At the PBEsol level, wurtzite HgSe in P63mc (on the lattice of CdSe) shows a mean nearest-neighbour distance of 2.628 Å and a ⟨d⟩ from the Hg site to its 4 NNs of 2.630 Å.